Computed values

Calculations on a 2D slab of tetragonal FeTe (4-layer) with rev-vdW-DF2 yield a density of electronic states g(E) within roughly 0.2 eV on either side of the Fermi level of 0.710 states/eV per atom, a spin polarisation near the Fermi level of 15.38 % and a max. atomic spin moment m_s of 1.976 Bohr magnetons.
With DFT-PBE, we obtain for a 2D slab of 1T-TaS2 (P-3m1, trigonal) (1 monolayer) a density of electronic states g(E) within roughly 0.2 eV on either side of the Fermi level of 0.490 states/eV per atom.
Calculations on a (111) surface slab of Ir (thickness of about 11 Å, with substitution of the outermost Ir by Pd) with RPBE yield a density of electronic states g(E) within roughly 0.2 eV on either side of the Fermi level of 1.079 states/eV per atom.
Calculations on the (11-20) facet of Ni2In-type Zr2Al (4.9 Å thick layer) with DFT-PBEsol yield a density of electronic states g(E) within roughly 0.2 eV on either side of the Fermi level of 1.614 states/eV per atom.